When ordered MgTe₀.₂₅Se₀.₇₅ in P4̄3m is calculated with PET-OMat-S (machine-learned potential), the energy of formation is -1.1 eV per atom.

When TaMoMn₄ in P6₃/mmc is calculated with DFT-PBE, the energy of formation is -0.1 eV per atom.

When HfCd in P4/nmm is calculated with DFT (LDA) (remark: doubtful: it includes the strain energy of another functional's geometry), the energy of formation is -0.1 eV per atom.

When AuAg3In4 in P3m1 is calculated with rSCAN (remark: doubtful: it includes the strain energy of another functional's geometry), the energy of formation is 0.0 eV per atom.

We ran PET-OMat-S (machine-learned potential) on CeFeCoP₂ in I4̄m2 and found that its energy of formation is -1.0 eV per atom.

When PdIrSi2 in Pmm2 is calculated with DFT (LDA) (remark: doubtful: it includes the strain energy of another functional's geometry), the energy of formation is -0.6 eV per atom.

When PbZnO₂ in P4mm is calculated with r2SCAN+rVV10, the energy of formation is -1.2 eV per atom.

When Ga₄Al₂P₃As₃ in P3m1 is calculated with DFT (r2SCAN), the energy of formation is -0.5 eV per atom.

We ran AM05 on ordered RbIn₀.₅Ga₀.₅Se₂ in I4̄2m and found that its energy of formation is -1.0 eV per atom.

When CdZnTe2 in P-4m2 is calculated with DFT-PBE, the energy of formation is -0.5 eV per atom.

We ran DFT-PBEsol on ordered Hf₁.₅Ti₀.₅NbN₃ in P3̄m1 and found that its energy of formation is -1.7 eV per atom.

When ordered Hg₀.₅Cd₀.₅Se in P3m1 is calculated with PBE+D3(BJ), the energy of formation is -0.3 eV per atom.

When K₄BiPO₅ in Amm2 is calculated with SCAN (remark: doubtful: it includes the strain energy of another functional's geometry), the energy of formation is -1.6 eV per atom.

When ordered K₀.₇₅Rb₀.₂₅NaS in P4̄3m is calculated with PET-OMat-S (machine-learned potential), the energy of formation is -1.0 eV per atom.

We ran optB86b-vdW on TaNb₂AsO₁₀ in Pm (remark: doubtful: it includes the strain energy of another functional's geometry) and found that its energy of formation is -2.4 eV per atom.

We ran PW91 on MoTi₂Al in Fm3̄m and found that its energy of formation is -0.3 eV per atom.